At the BEEF-vdW on rescaled rev-vdW-DF2 geometries level, Ga in place of one Si atom 0.3 Å below the Ni/Si-terminated NiSi(111) surface (axes b < a < c) (remark: the same calculation in rev-vdW-DF2 missed its lab check on pure metals) shows a substitution energy of Ga for Si (Ga referenced to gas-phase GaH3 minus 3/2 H2, Si to solid Si) of -1.60 eV and a ΔE_seg (this site minus the equivalent site at 4.9 Å depth) of -0.48 eV.